Simulation summary

reaction Ru(chd)(CO)3* → Ru(cyclo[CH2CHCHCHCHCH])(CO)3* + H* on Ru(10-15) precovered with 5.9 O per nm², 1.69 nm² cell, chd: 1,3-cyclohexadiene / r2SCAN+rVV10//rev-vdW-DF2 (remark: the same calculation in rev-vdW-DF2 missed its lab check on clean surfaces' barriers; a ligand is bound by another atom than usual; the layer rearranges into a higher form than its reference, and a lower one may exist; an adsorbed state may be short-lived; the search may have missed a lower arrangement of the layer) / transition-state energy relative to the adsorbed reactant: 1.33 eV
loss of one Cl atom from adsorbed AlCl2 to the Rh(100) surface, leaving AlCl* and Cl* / r2SCAN+rVV10//rev-vdW-DF2 (remark: the same calculation in rev-vdW-DF2 missed its lab check; the top lies below the separated reactants or products) / transition-state energy relative to the adsorbed reactant: -0.03 eV
the reaction SiH2Br2* → SiH2Br* + Br* on Mo(321) / r2SCAN+rVV10//rev-vdW-DF2 (remark: the same calculation in rev-vdW-DF2 missed its lab check; it probably has a faster way to split; the saddle is mainly another motion than the bond's breaking; further bonds break past the saddle) / transition-state energy relative to the adsorbed reactant: 0.02 eV / E_a,app (from the gas-phase reactant): -1.12 eV
surface decomposition of CH3C(CH)O* to CH3CCH* + O* on the Al termination of NiAl(100) / rev-vdW-DF2 (remark: this method missed its lab check; the surface itself rearranges) / transition-state energy relative to the adsorbed reactant: 0.57 eV